Compound; Space group; System; Method; Remark; Result
clean (0001) facet of Ru; -; "TiCl4 adsorbed on a full inhibitor layer of bis(dimethylamino)dimethylsilane (bound by SiMe2(NMe2)2 → SiC6H17N2* + ½ H2; 1.9 per nm²), less one molecule per cell,, A = 1.57 nm² per cell"; transition-state theory on rev-vdW-DF2//r2SCAN+rVV10; "not checked against measurements; with estimated vibrations"; "Arrhenius E_des for intact molecular desorption at 250 °C 2.92 eV; log10 of the rate coefficient for molecular desorption in s⁻¹ at 150 °C -17.2; log10 of the rate coefficient for molecular desorption in s⁻¹ at 250 °C -10.6; log10 of the rate coefficient for molecular desorption in s⁻¹ at 350 °C -6.1"
RuSi; Pm-3m, #221; free-standing 0.82 nm thick (110) film, 4-layer slab; PBEsol on rescaled r2SCAN geometries; not checked against measurements; "formation energy per atom relative to the parent bulk crystal at 0 K 0.365 eV/atom; surface excess energy based on nominal area at 0 K 1.95 J m-2"
bare monoclinic HfO2(001); -; etch step CF3I(g) → CF3 (on 1 O) + I (on 2 Hf) (CF3I breaking its C-I bond), 1.06 nm² cell; HSE06-D3(BJ)//r2SCAN+rVV10; "not checked against measurements; the surface is metastable, as it has a lower form"; "activation barrier relative to the adsorbed state 1.89 eV; saddle-point energy relative to the separated reactants 1.09 eV; Ea,rev 4.46 eV; effective barrier, defined as the largest rise from any state to a later state 1.89 eV"
amorphous InGaZnO4 (cooled at 270 K/ps); -; "O atom (bonded to 1 In and 2 Ga; 3.22 Å from the defect) (the higher in shift of 2 such) at interstitial H (charge -1; as H on metal; nearest metals Zn at 1.7 Å, In at 1.9 Å, Ga at 2.9 Å, In at 3.1 Å and Ga at 3.5 Å)"; r2SCAN meta-GGA; "not checked against measurements; a learned potential made the glass; usually not the lowest form at this charge; includes a lasting rearrangement of the glass; without the cell's charged background, about 0.2 eV higher per unit of positive charge; with the core hole its sign may differ"; "initial-state chemical shift of the O 1s binding energy from its mean in the defect-free film 0.31 eV; O 1s binding energy shift in the initial-state approximation, relative to the same atom without the defect 0.03 eV"
amorphous Al2O3 with 7.2×10¹⁴ OH/cm²; -; "reaction C4H12NOSi* + H2 → C4H13NOSi + H* at a full inhibitor layer of bis(dimethylamino)dimethylsilane (bound by SiMe2(NMe2)2 + H* → SiC4H12N* + C2H7N; 1.8 per nm²), A = 1.11 nm², P = 10 Pa"; transition-state theory on rev-vdW-DF2//r2SCAN+rVV10; "r2SCAN+rVV10 missed its lab check on layers' densities and losses; an unconfirmed saddle; one patch of a glass that a learned potential made; the slab has a lower form; with estimated vibrations"; "Arrhenius activation energy at 250 °C, relative to the adsorbed state 1.89 eV; log10(k/s⁻¹) from the adsorbed state at 250 °C -5.0; log10 of the reaction probability per surface collision at 250 °C -21.1"
α-cristobalite SiO2(101) surface with 4.9 Si-H groups per nm²; -; reaction Si-H* + HfCl4 → Si-Cl* + HfHCl3, A = 1.63 nm², P = 10 Pa; transition-state theory on optB88-vdW//r2SCAN+rVV10; r2SCAN+rVV10 missed its lab check on sticking probabilities; "log10(net TOF / s⁻¹) at 150 °C, without competing reactions -9.0; log10(net TOF / s⁻¹) at 250 °C, without competing reactions -7.4; log10(net TOF / s⁻¹) at 350 °C, without competing reactions -6.3; log10(net TOF / s⁻¹) at 450 °C, without competing reactions -5.4"
H/Si(100)-(2×1) with H-Si-Si-H dimers; -; "etch step (*Si)2(*SiH)SiH + H(g) → (*Si)(*SiH)SiH2 + *Si (H• breaking the Si-Si back bond; doped with P; P in place of a subsurface Si, two bonds from the site), simulation cell of 1.18 nm²"; rev-vdW-DF2//r2SCAN+rVV10; "not checked against measurements; a state is metallic, and so sensitive to the k-mesh; for very heavy doping, and the dopant's effect is uncertain by about 0.1 eV"; reaction energy ΔEr (product relative to isolated reactants) -1.94 eV
process PtI2(g) + e⁻ → PtI(g) + I⁺(g) + 2e⁻; -; -; B2GP-PLYP-D3(BJ)//ωB97X-D3(BJ); "not checked against measurements; includes a large, rough spin-orbit shift"; thermochemical threshold at 0 K 12.87 eV
clean (110) facet of Mo; -; "reaction MoO2Cl2 → MoO2Cl* + Cl* at a full inhibitor layer of trichloro(propyl)silane (bound by Si(nPr)Cl3 → SiC3H7* + 3 Cl*; 2.0 per nm²), less one molecule per cell,, A = 1.54 nm² per cell"; r2SCAN+rVV10; "an unconfirmed saddle; the inhibitors move aside, over an unknown barrier; the reference layer relaxed to a lower form"; "shorter of the two reacting Mo-Cl distances at the TS 2.46 Å; TS Mo···Cl distance, longer reacting contact 2.58 Å; transition-state Mo–Mo distance between the reacting atoms 2.67 Å"
hydroxylated anatase TiO2(001) surface with a terminal OH density of 4.7 nm⁻²; -; reaction O-H* + SiCl4 → O-SiCl3* + HCl (first ligand exchange), A = 1.28 nm² per surface cell; ωB97M-V//r2SCAN+rVV10; "not checked against measurements; a more strongly bound state lies off this path"; adsorption energy prior to reaction, negative for binding -0.51 eV
Al-doped stepped Ir(211) (one dopant atom on the Ir site 4.6 Å below the surface); -; -; rev-vdW-DF2; -; "z(Al) − z(top atoms of clean surface) -4.60 Å; off-centre displacement of the aluminum atom 0.01 Å; shortest d(Al–Ir) 2.70 Å; q_Bader(Al) 2.14 e; maximal displacement magnitude among host atoms 0.02 Å"